Calculated properties

Sn4HgSe5 (C2/m); DFT (PBEsol); calculated E_gap: 0.0 eV
Ta2WMn, (100) film, around 9 Å thick, {110} surface in the parent cubic setting; r2SCAN meta-GGA; calculated E_gap: 0.0 eV
La3PtCu (C2/m); HSEsol; calculated E_gap: 0.0 eV
Ti3V2C5, (010) film, about 8 Å thick, with zirconium in place of the outermost titanium; HSE06 hybrid DFT; calculated E_gap: 0.0 eV
NbVO5 (P21/m), (010) surface, film 7.4 angstroms in thickness; HISS; calculated E_gap: 4.2 eV
Sn2HgS3 (I4/mmm), (100) surface, film 3.9 angstroms in thickness; HSE03+SOC; calculated E_gap: 2.1 eV
Sc2ZnN (Cmcm); HISS; calculated E_gap: 0.0 eV
CsKC2 (Pnma); HISS; calculated E_gap: 5.4 eV
Ta4Ir (I4/m), (100) surface, film 3.6 angstroms in thickness; r2SCAN meta-GGA; calculated E_gap: 0.0 eV
K2GeF6 (Fm-3m); TM; calculated E_gap: 6.4 eV
Ga2SeS (R3m), sheet, 2 layers; HSE06@PBE; calculated E_gap: 2.6 eV
Hf3ZrFe4Cu2 (P1); HSE06 hybrid DFT; calculated E_gap: 0.0 eV
Ba4Pd2TeS (Imma); HSE06 hybrid DFT; calculated E_gap: 0.8 eV
AlB2-type ScB2 (P6/mmm), (10-11) surface, film 4.3 angstroms in thickness; HSE06 hybrid DFT; calculated E_gap: 0.0 eV [measured: bulk ScB2 (P6/mmm): band gap 0 eV (a metal, no gap)]
Pd2Au2Ag3 (C2/m), (100) surface, film 8.8 angstroms in thickness; HISS; calculated E_gap: 0.0 eV
MgHfAs2 (R-3m), (11-20) surface, film 11.4 angstroms in thickness; HSE06 hybrid DFT; calculated E_gap: 0.3 eV
TaWAu (P4/nmm), (100) surface, film 6.6 angstroms in thickness; DFT (PBEsol); calculated E_gap: 0.0 eV
Ga2Al2P3As (Cmm2); GLLB-SC; calculated E_gap: 2.3 eV
Ti3TaC2N2 (R-3m), (11-20) surface, film 7.6 angstroms in thickness; HSE06 hybrid DFT; calculated E_gap: 0.0 eV
PdAuSn6Sb2, (100) film, thickness ≈ 12 Å, indices referred to the ordered cell; HSE06 hybrid DFT; calculated E_gap: 0.0 eV
Mg2AgGaSeS3 (Cm); HSE06 hybrid DFT; calculated E_gap: 3.1 eV
RbNa4I5 (C2/m), (100) surface, film 13.4 angstroms in thickness; HISS+SOC; calculated E_gap: 4.3 eV
MnFe2Al3, (101) film, slab thickness ca. 8 Å, Miller indices {310} in the underlying cubic lattice, Ga substitution at the outermost Al positions; r2SCAN meta-GGA (remark: doubtful: the cell isn't fully relaxed); calculated E_gap: 0.0 eV
PdFeOTe (P4/nmm), (100) surface, film 7.7 angstroms in thickness; rMS-RPBEl; calculated E_gap: 0.0 eV